Calculated properties

DFT-r2SCAN gives La2Cu5Ge3 (space group Ibam) a Vzz at the La nucleus of 4.27 ×10²¹ V/m², a quadrupole asymmetry parameter for lanthanum of 0.38, a magnitude of CQ(La) of 21.3 MHz and a highest-frequency La NQR line of 4.49 MHz.
DFT-r2SCAN gives LaYNi2Al4 (space group Amm2) a Vzz at the La nucleus of -12.9 ×10²¹ V/m², a quadrupole asymmetry parameter for lanthanum of 0.97, a magnitude of CQ(La) of 64.2 MHz, a highest-frequency La NQR line of 12.4 MHz, a Vzz at the Y nucleus of -8.75 ×10²¹ V/m² and a quadrupole asymmetry parameter for yttrium of 0.81.
DFT-r2SCAN predicts that Hf2Mn (space group C2/m) has a Vzz at the Mn nucleus of 5.44 ×10²¹ V/m², a quadrupole asymmetry parameter for manganese of 0.81, a magnitude of CQ(Mn) of 43.4 MHz and a highest-frequency Mn NQR line of 11.8 MHz.
DFT-r2SCAN predicts that Zr4RhZn (space group I422) has a Vzz at the Zr nucleus of -6.96 ×10²¹ V/m², a quadrupole asymmetry parameter for zirconium of 0.74, a magnitude of CQ(Zr) of 29.6 MHz, a highest-frequency Zr NQR line of 8.18 MHz, a Vzz at the Rh nucleus of -3.24 ×10²¹ V/m² and a quadrupole asymmetry parameter for rhodium of 0.00.
DFT-r2SCAN predicts that YMnRuSi2 (space group I-4m2) has a Vzz at the Ru nucleus of 1.51 ×10²¹ V/m², a quadrupole asymmetry parameter for ruthenium of 0.00, a magnitude of CQ(Ru) of 16.7 MHz, a highest-frequency Ru NQR line of 5.02 MHz, a Vzz at the Si nucleus of 1.62 ×10²¹ V/m² and a quadrupole asymmetry parameter for silicon of 0.29.
DFT-r2SCAN predicts that ScAg6Zn8 (space group R-3) has a Vzz at the Sc nucleus of 1.98 ×10²¹ V/m², a quadrupole asymmetry parameter for scandium of 0.00, a magnitude of CQ(Sc) of 10.5 MHz, a highest-frequency Sc NQR line of 2.26 MHz, a Vzz at the Ag nucleus of -4.54 ×10²¹ V/m² and a quadrupole asymmetry parameter for silver of 0.35.
DFT-r2SCAN predicts that Ca2Pt3AuGa4 (space group P-4m2) has a Vzz at the Ca nucleus of 1.10 ×10²¹ V/m², a quadrupole asymmetry parameter for calcium of 0.26, a magnitude of CQ(Ca) of 1.08 MHz and a highest-frequency Ca NQR line of 0.230 MHz.
DFT-r2SCAN predicts that Ba4RhO6 (space group I4/mmm) has a Vzz at the Rh nucleus of -7.49 ×10²¹ V/m² and a quadrupole asymmetry parameter for rhodium of 0.00.